Simulation summary

## cubic cobalt disilicide (Fm-3m), Rh dissolved, chemical potentials bounded by the elemental phases or spontaneous vacancy formation, competing compounds not considered
optB86b-vdW on r²SCAN geometries results
remark: the same calculation in r2SCAN missed its lab check; this route is in doubt
Q (V_Co mechanism, equilibrium, Co-rich, from the most stable site): 5.08 eV
equilibrium Ea for Si-vacancy-assisted diffusion from the ground-state site, Co-rich: 3.58 eV
equilibrium Ea for Co-vacancy-assisted diffusion from the ground-state site, Si-rich: 3.04 eV
Q (V_Si mechanism, equilibrium, Si-rich, from the most stable site): 5.57 eV

## amorphous-phase InGaZnO4 with a clean, unfunctionalized surface, etch step *GaF + HF(g) → *GaF-F + H (on 1 O), where F is shared with In (HF splitting its H-F bond; once the site has reacted with 1 HF), at a site with one Ga that starts bonded to O at 1.87, O at 1.89, O at 1.90, O at 1.94 and F at 2.20 Å, 1.16 nm² cell
r²SCAN+rVV10 results
remark: one patch of a glass that a learned potential made; the product is barely a minimum; the reference surface relaxed to a lower form
dipole change Δμ per cell along the outward surface normal (adsorbed-product state minus starting surface): -0.22 e Å

## homogeneous gas-phase protolytic reaction between HfF4 and PH3 producing Hf(PH2)F3 and HF
transition-state theory with Eckart tunneling on ωB97M-V//ωB97X-D3(BJ) results
remark: this method missed its lab check on rates
log10 k at 100 °C (high-pressure limit, k in cm³ molecule⁻¹ s⁻¹): -32.8
log10 k at 200 °C (high-pressure limit, k in cm³ molecule⁻¹ s⁻¹): -28.6
log10 k at 300 °C (high-pressure limit, k in cm³ molecule⁻¹ s⁻¹): -25.8
log10 k at 400 °C (high-pressure limit, k in cm³ molecule⁻¹ s⁻¹): -23.8

## bare Si(111), with adatoms and rest atoms (2×2), one impact of a neutral 25 eV Ar atom, incident along the normal, on a line that passes 1.28 Å from Si 1.3 Å below the top and 1.35 Å from Si 1.8 Å below the top, slab at 0 K
r2SCAN meta-GGA results
remark: not checked against measurements; not converged with the k-mesh; one trajectory, not a mean
energy of the relaxed post-impact slab and all outgoing species at rest, relative to the initial slab plus the isolated projectile: 4.87 eV